DFT results

Crystal & Space group & Theory & Remark & Result \\
\hline
WIr8Tl & #65 & r2SCAN & - & mean surface energy of the equilibrium morphology 0.72 J/m2; Wulff area fraction of the main facet family 80 %; equilibrium crystal shape (ECS) flatness 7.89; elongation ratio of the Wulff shape 1; Wulff crystal sphericity 0.50; formation energy of a 5 nm nanoparticle 0.138 eV atom⁻¹ \\
Ti3SnNb2O13 & #10 & r²SCAN+U & - & ρ 4.37 g cm⁻³; energy relative to the most stable decomposition products 54 meV per atom \\
Zr2O & #58 & r2SCAN & - & E_f -2.0 eV atom⁻¹ \\
V9Te8 & #1 & r²SCAN+rVV10 & - & E_f -0.5 eV atom⁻¹ \\
DyRuSi & Pnma & r2SCAN & - & elastic shear modulus 57 GPa; elastic modulus 150 GPa \\
PdAu2O4 & #70 & HSEsol & - & calculated band gap 2.2 eV \\
Cs2Zr27Bi18N18 & #156 & r2SCAN & - & E_f -1.2 eV atom⁻¹ \\
IrPt & #129 & r2SCAN & - & E_f 0.0 eV atom⁻¹ \\
RbGa3O5 & Pbcm & r2SCAN & - & net spin moment 0.0 μ_B/atom \\
Ag2CdSnTe3S (001) & #8 & r²SCAN+rVV10 & may be polar & E_surf 0.7 J/m2 \\
NaAgNi2V2O8 (10-1) & #11 & the study of adsorption in HSE06+D4 (starting from r²SCAN+rVV10's structures) & - & ΔE_ads(CO) at the HSE06-D4 level -0.74 eV \\
CoIr4 & P63/mmc & r2SCAN & - & mean atomic volume 14 Å³ per atom \\